DFT results

rVV10 run on Pt₂FeMg [#123], +0.5% biaxial strain parallel to (001) finished: density of states within about 0.2 eV of the Fermi level = 0.529 states/eV per atom, mean Fermi velocity = 4.873 10⁵ m/s, spin polarisation near the Fermi level = -50.38 %, largest spin moment on one atom = 3.086 μB, energy relative to the unstrained cell = 0.428 meV/atom, mean in-plane stress, positive in tension = 1.004 GPa
PBEsol run on Ga₂LaMg [#123] finished: density of states within about 0.2 eV of the Fermi level = 0.457 states/eV per atom, shear modulus (Hill average) = 38.12 GPa, Young's modulus (Hill average) = 93.63 GPa, elastic constant C11 = 98.76 GPa, elastic constant C12 = 19.71 GPa, elastic constant C13 = 44.77 GPa